AuAgCuIn (space group P3m1) was studied in r2SCAN+SOC, where its DOS near EF (about ±0.2 eV) equals 0.296 states/eV per atom.

Within r2SCAN+rVV10, a nanosheet of tetragonal manganese cobalt telluride (MnCoTe2) (space group P-4m2) (1L) is found to have a DOS near EF (about ±0.2 eV) of 0.482 states/eV per atom and a maximum site-projected spin moment of 3.648 Bohr magnetons.

A nanosheet of 1T-Ta2CS2 (2-layer) was studied in r2SCAN+D3(BJ), where its DOS near EF (about ±0.2 eV) equals 0.265 states/eV per atom.

Within v2-sregTM, a slab model of the (001) surface of LaPdIn2 intermetallic (roughly 11 Å in thickness, outermost In sites occupied by Sn) is found to have a DOS near EF (about ±0.2 eV) of 0.637 states/eV per atom.

Within LDA, the (010) surface plane of monoclinic cobalt aluminum silicide (CoAl2Si2) (space group C2/m) (film 7.3 angstroms in thickness) is found to have a DOS near EF (about ±0.2 eV) of 0.329 states/eV per atom.

Within PBEsol, the (101) surface plane of tetragonal tungsten silicide (WSi) (space group P4/nmm) (film 11.0 angstroms in thickness) is found to have a DOS near EF (about ±0.2 eV) of 0.352 states/eV per atom.

The (110) surface of CeSi2 (space group I41/amd) (8.6 Å film) was studied in r2SCAN (remark: doubtful: the average over energy may be far from the value at the Fermi level itself, and can even change the other way), where its DOS near EF (about ±0.2 eV) equals 1.676 states/eV per atom.

Within HSE06, monoclinic ScIrGa2 intermetallic (space group P21/m) is found to have a DOS near EF (about ±0.2 eV) of 0.443 states/eV per atom.

Y4ScAu5 (space group P4/mmm) was studied in HSE06, where its DOS near EF (about ±0.2 eV) equals 0.476 states/eV per atom.

The (100) surface plane of tetragonal RhCo8 intermetallic (space group I4/mmm) (film 14.9 angstroms in thickness) was studied in HSE06, where its DOS near EF (about ±0.2 eV) equals 0.307 states/eV per atom, its spin polarization around the Fermi energy equals -32.48 % and its maximum site-projected spin moment equals 2.255 Bohr magnetons.

Within WC, ScPd4Au5 (space group P-1) is found to have a DOS near EF (about ±0.2 eV) of 0.314 states/eV per atom.

Within HSE06, the (10-10) surface plane of rhombohedral Sc4Ni2ZnGa intermetallic (space group R-3m) (film 5.3 angstroms in thickness) is found to have a DOS near EF (about ±0.2 eV) of 0.643 states/eV per atom.